| crystal | symmetry | system | method | formation energy per atom [eV/atom] |
|---|---|---|---|---|
| SrAuP | I$\bar{4}$m2, #119 | - | r2SCAN | -0.96 |
| Mn$_2$CoNiSi$_2$ | P2$_1$/c, #14 | 2/2 superlattice | PBEsol | -0.50 |